Computed values

Q: What does DFT-PBEsol give for Al6 Ca2 O13 Sr2 in Fmm2?
A: The mean electron mass is 0.45 m_e.

Task: estimate the WC result for Lu1 O7 Sc2 Ta1 in C2221 (remark: doubtful).
Answer: mean electron mass 1.09 m_e

Task: estimate the DFT-r2SCAN result for Ge3 N8 Si1 Sn2 in Pm.
Answer: mean electron mass 0.25 m_e

Task: estimate the GLLB-SC result for a nanosheet of 3R-MoSe2 (1-layer slab).
Answer: mean electron mass 0.54 m_e

Task: estimate the DFT-PBEsol result for rhombohedral CsGeI3.
Answer: mean electron mass 0.19 m_e

Task: estimate the DFT-PBEsol result for Au4 Ge3 Sc4 Sn1 in P-43m (remark: doubtful: the gap is so narrow that the bands may be inverted).
Answer: mean electron mass 0.58 m_e

Task: estimate the DFT-PBE result for Hf1 O8 Si1 Ti1 Zr1 in I-4m2.
Answer: mean electron mass 1.73 m_e

Q: What does r2SCAN+rVV10 give for a nanosheet of In4 S1 Se3 in Pm (1-layer slab)?
A: The mean electron mass is 0.21 m_e.

Q: What does DFT (LDA) give for Al1 As2 In2 P1 in Cm?
A: The mean electron mass is 0.05 m_e.

Task: estimate the PBE+D3(BJ) result for a nanosheet of Nb2 O5 in P21/m (1-layer slab).
Answer: mean electron mass 0.74 m_e

Task: estimate the DFT (LDA) result for Ca3 O14 Sn1 Ta4 in R-3m.
Answer: mean electron mass 0.75 m_e

Q: What does PBEsol+U give for ZnSiN2 in P3m1?
A: The mean electron mass is 0.24 m_e.

Task: estimate the PBE+D3(BJ) result for Bi4 Br3 Cl1 S4 in Pm.
Answer: mean electron mass 0.41 m_e

Q: What does DFT-PBEsol give for Al2 As2 Ga2 P1 Sb1 in Cm?
A: The mean electron mass is 0.09 m_e.

Task: estimate the RPBE result for Al1 O3 Sc1 in C2/m (remark: doubtful).
Answer: mean electron mass 1.50 m_e

Q: What does PBE+D3(BJ) give for a sheet of WMoS2Se2 in Pm (1 layer) (remark: doubtful)?
A: The mean electron mass is 0.69 m_e.

Task: estimate the DFT-PBE result for Cd1 Se2 Te1 Zn2 in P3m1.
Answer: mean electron mass 0.06 m_e

Q: What does DFT-PBEsol give for a sheet of alpha-MoO3 in Pnma (1 layer)?
A: The mean electron mass is 0.58 m_e.

Q: What does r2SCAN+D4 give for Mg1 Sb1 Se3 in R-3?
A: The mean electron mass is 0.52 m_e.

Q: What does DFT (LDA) give for Ba3 O9 Sn1 Ti1 Zr1 in Amm2?
A: The mean electron mass is 1.79 m_e.

Task: estimate the revTPSS result for 2H-WTe2 in P63/mmc.
Answer: mean electron mass 0.42 m_e

Q: What does DFT-PBEsol give for Ag4 Cs1 K3 O4 in Imm2?
A: The mean electron mass is 0.54 m_e.

Task: estimate the DFT-PBEsol result for Al1 Ga3 In4 P8 in P3m1.
Answer: mean electron mass 0.11 m_e

Q: What does PBE+D3(BJ) give for a nanosheet of Ge1 S4 Sn1 in P2/m (1-layer slab) (remark: doubtful)?
A: The mean electron mass is 0.42 m_e.

Task: estimate the DFT (LDA) result for B4 N3 P1 in P-43m.
Answer: mean electron mass 0.35 m_e

Task: estimate the DFT-PBEsol result for YScAlN3 in P3m1 (remark: doubtful: the gap is so narrow that the bands may be inverted).
Answer: mean electron mass 0.27 m_e

Q: What does DFT (LDA) give for Ga2 La1 O6 Y1 in I-42m?
A: The mean electron mass is 0.81 m_e.

Q: What does DFT-PBE give for Al2 As1 In1 P2 in P3m1?
A: The mean electron mass is 0.35 m_e.

Task: estimate the DFT-r2SCAN result for Na2 Nb1 O6 Ta1 in R3.
Answer: mean electron mass 0.64 m_e

Task: estimate the DFT (LDA) result for Cd2 O6 Sn1 Ti1 in R3.
Answer: mean electron mass 0.34 m_e

Task: estimate the PBE+D3(BJ) result for Al2 Ga1 In2 P5 in Cm.
Answer: mean electron mass 0.15 m_e

Task: estimate the rev-vdW-DF2 result for Hf1 S5 Se1 Sn2 in Cm.
Answer: mean electron mass 0.60 m_e